DFT results

At the LAK on r2SCAN geometries level, a Ga atom (with a share of the trapped electrons; neighbours O at 1.81, 1.93 and 1.93 Å; nearest metal Ga at 2.52 Å; 1.5 Å from the defect) at an O vacancy (charge 0; the missing O was bonded to 2 Ga and 1 Zn; nearest metals Ga at 1.5 Å, Ga at 1.6 Å, Zn at 2.0 Å, Zn at 2.7 Å and Zn at 3.6 Å) in amorphous Ga-Zn oxide (Ga:Zn = 1:2) (remark: such values missed their lab check; a learned potential made the glass) shows a ⁷¹Ga quadrupolar coupling constant C_Q of 24.7 MHz and a quadrupole asymmetry parameter η of 0.84.
According to PBEsol on rescaled r2SCAN geometries, a free-standing 0.57 nm diameter [100] nanowire of WSi2 [I4/mmm] (6 atoms per repeat, as W2Si4) (remark: partly reconstructed from the ideal cut) has a density of states at the Fermi level of 0.376 states/(eV atom).
According to transition-state theory on HSE06-D3(BJ)//r2SCAN+rVV10, the reaction [C2H3O2]* + Ru(acac)3 → acac* + [C2H3O2]Ru(acac)2 (Ru(acac)3 = tris(acetylacetonato)ruthenium) at a full inhibitor layer of acetic acid (bound by AcOH + OH* → C2H3O2* + H2O; 0.7 per nm²) on methylated amorphous SiO2 (a model of SiOCH), with 2.8 Si-CH3 and 1.4 OH per nm² (1.45 nm² cell, gas at 10 Pa) (remark: not checked against measurements; a higher saddle may lie on the way; an unconfirmed saddle; crowded by its periodic images; one patch of a glass that a learned potential made; the slab may have a lower form; with estimated vibrations) has a log10 of the forward rate constant from the adsorbed state (s⁻¹) at 250 °C of -14.9.
At the ωB97M-V/C-PCM//B3LYP-D4 level, the aqueous-phase hydrolysis of the Si-N linkage by water in the Si(CH$_{3}$)$_{3}$-NHSiH$_{3}$ cluster representing SiCN (direct reaction in pure water with 3 more waters included explicitly, no intermediate adduct) (remark: this method missed its lab check; ωB97M-V's Si-N barriers are far below those from measured etch rates) shows a ΔG‡(25 °C, largest rise from reactants or any earlier minimum) of 134.1 kJ mol⁻¹ and a log10 of the pseudo-first-order Eyring rate constant per bond in s⁻¹ at 25 °C in pure water of -10.7.
At the rev-vdW-DF2 level, the Ru(10$\bar{1}$1) surface with adsorbed Ru(cyclo[CH$_{2}$CHCHCHCHCH])(C$_{6}$H$_{6}$) shows a minimum Ru(ads)-Ru(surf) bond distance of 2.32 Å, a shortest interfacial C–Ru bond, adsorbate C to surface Ru of 2.13 Å, a length of the longest C-C bond within the adsorbed species of 1.53 Å and a longest Ru-C bond length in the adsorbate of 2.18 Å.
At the LAK on r2SCAN geometries level, an O atom (bonded to 1 In, 1 Ga and 2 Zn; 3.71 Å from the defect) at an O vacancy holding one H (charge +1; as H on metal; the missing O was bonded to 1 Ga and 2 Zn; nearest metals Ga at 1.7 Å, Zn at 1.8 Å, Zn at 2.4 Å, Zn at 3.3 Å and Zn at 3.4 Å) in reduced-density amorphous InGaZnO$_{4}$ (ρ = 5.53 g cm⁻³) (remark: such values missed their lab check; a learned potential made the glass) shows a ¹⁷O quadrupolar coupling constant C_Q of -2.39 MHz.
According to PBEsol ΔSCF on r2SCAN+rVV10 geometries, a Hf atom (in C6H18HfN3; bonded to 3 N, and to 2 Mo of the surface) of the adsorbed product of the step Hf(NMe2)4 → Hf(NMe2)3* + NMe2* on adsorbate-free Mo(110) (surface concentration Γ = 0.89 nm⁻²) (remark: its lab check passed, but had no case like this; its calibration, in a metal, may not carry over; the product may have lower forms; less sure for a transition metal in a compound) has a Hf 4f7/2 core-electron binding energy (CEBE) from E$_{F}$ on a scale anchored to one measured line of 14.77 eV.
According to r²SCAN, an In atom (neighbours O at 2.05, 2.08, 2.14, 2.17 and 2.19 Å; nearest metal In at 3.36 Å; 5.17 Å from the defect) at an O vacancy (charge +1; the missing O was bonded to 1 In, 1 Ga and 2 Zn; nearest metals Ga at 1.8 Å, In at 2.0 Å, Zn at 2.6 Å, Zn at 2.8 Å and Zn at 2.9 Å) in amorphous In-Ga-Zn oxide (In:Ga:Zn = 3:1:2) (remark: not checked against measurements; a learned potential made the glass; the structure isn't a minimum in HSE06; this method's Ga and In couplings were 30 to 70% too small in two measured radicals; the isotropic part lacks core polarization; this form is never the stable one in HSE06) has a Fermi contact term for ¹¹⁵In of 61.4 MHz, a ¹¹⁵In A-tensor principal value (smallest by absolute value) of 58.5 MHz, an intermediate-magnitude principal value of the ¹¹⁵In hyperfine tensor of 59.1 MHz and a principal value of A(¹¹⁵In) with the largest magnitude of 66.5 MHz.